Simulation summary

DFT (r2SCAN) run on Na2UP2 (space group P-3m1), face: (0 0 1) finished: {0001} Wulff area fraction = 49 %
DFT (r2SCAN) run on RbAcTiO4 (space group P4/nmm) finished: density ρ = 6.53 g/cm³, energy above the lowest-energy combination of other phases = 16 meV per atom, E_coh = 6.12 eV/atom
DFT (r2SCAN) run on MgO: MgO with 4 H added and 1 Mg removed, in charge state +2, structure 306d22 finished: E − E_start = -1.30 eV
VASP (PBE, half hole) run on NH-bridged silicon dimer with H3CO (left) and Cl (right) terminations at +1.5% strain finished: O(1s) core-electron binding energy shift = -0.40 eV, Si 2p core-level shift of the right atom = 1.29 eV